Calculations on CCr2 (space group P-3m1) with GGA-PBE yield a ΔHf of 0.0 eV atom⁻¹.
With PET-OMat-S (machine-learned potential), we obtain for RuRh (space group R-3m, no. 166) ((11-20) biaxial strain, ε∥ = -2.25%, ε⊥ = 0) an elastic strain energy of 31.60 meV per atom and an average in-plane stress (tensile positive) of -17.23 GPa.
Calculations on strontium stannate (space group Imma, no. 74) (biaxially strained by -4.5% in the (001) plane) with rigid-ion Morse (force field) yield a lowest optical phonon frequency at Γ (imaginary shown as negative) of 80.97 cm^-1.
Calculations on Y₄Pd₄GaBi (space group P4/m, no. 83) with PET-OMAD-S (machine-learned potential) yield a lowest optical phonon frequency at Γ (imaginary shown as negative) of 56.54 cm^-1.
With GGA-PBEsol, we obtain for Ti₃Ta₃Al₂C₄ (space group P-3m1, no. 164) (strained +3% in shear between [1-100] and [0001]) a DOS within ~0.4 eV of EF of 0.312 states/eV per atom, an elastic strain energy of 5.671 meV per atom and a tangential stress of 4.738 GPa.
Calculations on β-yttrium pyrosilicate (space group C2/m, no. 12) (uniaxial strain ∥ [001]: +3%) with r²SCAN yield a hole effective mass (harmonic mean over directions) of 2.906 m₀, an elastic strain energy of 4.345 meV per atom and a uniaxial stress σ (positive in tension) of 3.838 GPa.
Calculations on a 2D form of MoSnS₄ (cell parameters taken from VSnS₄) with GGA-PBE yield a DOS within ~0.2 eV of EF of 0.397 states/eV per atom.
With rSCAN, we obtain for Mg₂TiSiO₆ (space group R3, no. 146) a calculated band gap Eg of 3.8 eV.
With PET-OMat-S (machine-learned potential), we obtain for TaNbN2 (space group P-6m2) an arithmetic mean of the Voigt and Reuss shear moduli of 218.5 GPa, an E_VRH of 537.7 GPa, a stiffness matrix element C11 of 618.5 GPa, a stiffness matrix element C12 of 195.3 GPa, a stiffness matrix element C13 of 148.9 GPa and a stiffness matrix element C33 of 774.0 GPa.
With GGA-PBEsol, we obtain for Cu₂SiO₄ (space group I4₁/amd, no. 141) (+1.5% uniaxial deformation along [001], cell otherwise fixed) a degree of spin polarisation around EF of -5.13 %, a maximum local spin moment of 0.577 μB and an elastic strain energy of -0.240 meV per atom.
With AM05, we obtain for NaLi₅P₂ (space group P3m1, no. 156) (remark: doubtful) a hole effective mass (harmonic mean over directions) of 0.611 m₀.
With MACE-MPA-0 (machine-learned potential), we obtain for MnTiAsP (space group P3m1, no. 156) a stiffness matrix element C44 of 111.2 GPa, a ν (Hill average) of 0.162, a vL (polycrystal) of 4.911 km s⁻¹, a transverse elastic wave velocity in the polycrystal of 3.119 km s⁻¹ and a Debye temperature from elastic constants of 409.3 K.